Computed values

o-Hf₀.₅Zr₀.₅O₂(100)/a-SiO₂ heterostructure, Hf atom (bonded to 6 O at 2.01 to 2.72 Å and 1 F at 2.11 Å; bonded to the added F; 0.8 Å into the orthorhombic Hf0.5Zr0.5O2 from the interface) at an O vacancy with added F (charge -1; 0.7 Å into the orthorhombic Hf0.5Zr0.5O2 from the interface) in a stack | HSE06 (remark: one small model of the interface; the alloy is an ordered stand-in) | ground-state Hf partial charge from intrinsic atomic orbitals 1.68 e